{"compound": "cubic Si", "space_group": "No. 227", "system": "cleavage fracture on a (100) plane decorated with In_Si substitutional defects, In areal density 1.69 nm⁻², i.e. 1 per 4 in-plane primitive cells, uncharged cell, interlayer spacing 1.36 Å at the cut", "method": "PBEsol on rescaled r2SCAN geometries", "remark": "not checked against measurements; may be of another magnetic state", "relaxed ΔW_sep per In atom (bulk-to-surface E_seg, negative if embrittling) [eV]": -1.26, "relative change in relaxed W_sep vs. the pure crystal [%]": -12.8, "relaxed work of separation W_sep (both surfaces combined) [J m⁻²]": 2.33}